{"formula": "monolayer α-In2Se3-type Al2SSe2 whose planes run S, Al, Se, Al, Se from the bottom", "case": "AbCaB form (two octahedral metals, centred middle anion) strained to the polar lattice, vs. polar form with the bottom metal fourfold", "xc": "HSE06 on r2SCAN+rVV10 geometries", "remark": "not checked against measurements", "energy measured from that of the polar configuration [meV per 5-atom cell]": 227.92}